Sc2P2Se3Te3 [Pm] (at 4 GPa) was studied in HSEsol, where its calculated VBM–CBM gap equals 0.4 eV.